Calculations on a (20-1)-oriented surface of monoclinic Bi3In5S12 (C2/m) (top layer a half layer of In, then 2 S) with r2SCAN meta-GGA yield a γ_surf of 0.42 J/m^2. Calculations on a neutral Li monovacancy in cubic LiEu4B3N6 (Im-3m) (Li-rich) with r2SCAN meta-GGA yield a formation energy of 1.05 eV. Calculations on a (100)-oriented surface of monoclinic BaGa2As2 (P21/c) (top layer Ba, then As, from the bulk band edges) with HSE06 hybrid DFT yield an IP of 2.92 eV. With r2SCAN meta-GGA, we obtain for the (010) surface of Sr2NbN3 (C2/c) (ending in 2 Sr over 2 N) a γ_surf of 0.78 J/m^2.